Computed values

amorphous SiO2 surface with an OH density of 4.1 nm⁻², HfCl4 adsorbed on a full inhibitor layer of butyltrihydroxysilane (bound by Si(nBu)(OH)3 + H* → SiC4H11O2* + H2O; 2.8 per nm²), 1.45 nm² supercell, gas pressure 10 Pa
functional: transition-state theory on ωB97M-V//r2SCAN+rVV10
remark: not checked against measurements; one patch of a glass that a learned potential made; the slab has a lower form; with estimated vibrations
lg θeq for molecular adsorption at 250 °C, with no reactions considered: 0.0